Simulation summary

B2GP-PLYP-D3(BJ)//ωB97X-D3(BJ) predicts that the gas-phase ion-pair formation e⁻ + Cu(acac)(C2Me2) → Cu(acac)⁻ + MeC≡CMe⁺ + e⁻ (C2Me2: 2-butyne, acac: acetylacetonato) (remark: not checked against measurements) has a 0 K thermochemical limit for the reaction of 10.84 eV.
r2SCAN meta-GGA predicts that Sn on Al's site in rhombohedral LaAlO3 (space group R-3c) (in its lowest form at each charge) (remark: rough, as the host's stress is far from linear; not checked against measurements) has a lowest principal value of the force dipole tensor at defect charge q = +1, Fermi level at the top of the valence band (positive when it dilates the crystal) of 15.4 eV, an intermediate principal value of the elastic dipole tensor (positive = expansive) for charge state +1, Fermi level at the VBM of 17.7 eV and a largest principal elastic dipole component, q = +1, Fermi level referenced to and set at the VBM (positive sign for lattice dilation) of 17.7 eV.
r2SCAN meta-GGA predicts that Sc migration by the interstitial mechanism in Ta4N5 (space group I4/m) (remark: not checked against measurements; a lower path may be missing) has a migration barrier Em (∥ [001]) of 5.05 eV, an upper bound on the barrier to 3D long-range migration, Em of 5.27 eV and a solution energy at the highest saddle point, relative to bulk Sc of 3.40 eV.
PBEsol on HSE06 geometries predicts that the complex formed by B substituting for Si and antisite C on the Si sublattice in 4H-SiC (4H polytype, charge 0, spin 1/2, on the quasi-cubic site of Si and the quasi-cubic site of Si, about C1 symmetry, nucleus: B with 3 C at 1.64 Å, part of the defect, 2.64 Å from the atom with the most spin) has an a_iso(¹¹B) of 6.34 MHz, a b(¹¹B) (A∥ = a + 2b) of 1.39 MHz, a ¹¹B quadrupolar coupling constant CQ of 3.68 MHz and a local spin population from Voronoi analysis of 0.024 electrons.